Computed values

| crystal | case | method | remark | ¹⁷O quadrupole coupling constant (C_Q) [MHz] |
|---|---|---|---|---|
| a-InGaZnO$_4$ obtained at a quenching rate of 270 K ps⁻¹ | O atom (bonded to 4 In at 2.11 to 2.39 Å), sample 3, generated by quenching, no defect introduced | LAK on r2SCAN geometries | such values missed their lab check; a learned potential made the glass; the sign means little, as η is near 1 | 2.34 |